Task: estimate the SG4 result for Au1 Cl1 Rb2 (space group R-3m).
Answer: ΔHf -0.91 eV/atom

Task: estimate the SCAN+rVV10 result for Ga1 Li2 Te4 Tl1 (space group I-4).
Answer: ΔHf -0.57 eV/atom

Q: What does PBEsol give for Nb4N3 (space group Cmmm)?
A: The ΔHf is -1.12 eV/atom.

Task: estimate the TM result for Ag3 Bi1 S4 (space group I-42m).
Answer: ΔHf 0.03 eV/atom

Q: What does SCAN+rVV10 give for CsSrP (space group P4/nmm)?
A: The ΔHf is -0.91 eV/atom.

Task: estimate the vdW-DF3-opt1 result for Cs1 Rb1 Se4 Y2 (space group P-6m2).
Answer: ΔHf -1.83 eV/atom

Q: What does PET-OMAD-S (machine-learned potential) give for ZrSiC2 (space group P63mc)?
A: The ΔHf is 0.01 eV/atom.

Q: What does BLYP+D3(BJ) give for Au1 Cs3 O1 (space group Pm-3m)?
A: The ΔHf is -0.96 eV/atom.

Q: What does RPA@r2SCAN give for B3 Ga1 N4 (space group Pm)?
A: The ΔHf is -0.78 eV/atom.

Q: What does r2SCAN+D3(BJ)-ATM give for C1 F1 O3 Y1 (space group P-62m)?
A: The ΔHf is -2.92 eV/atom.

Q: What does optB88-vdW give for Cu2 Hg1 Se2 Sn1 Te2 (space group Fmm2)?
A: The ΔHf is -0.17 eV/atom.

Q: What does r2SCAN give for Cd3 Mg1 Se1 Te3 (space group Cm)?
A: The ΔHf is -0.73 eV/atom.